Simulation summary

Pb2ZrTiO6 (space group Amm2), -2% uniaxial strain along [100] / vdW-DF-C09 / me*: 0.31 m_e
Ge1 N4 Si2 (space group No. 11), -1% uniaxial strain along [010] / PBE+D3(BJ) / me*: 0.44 m_e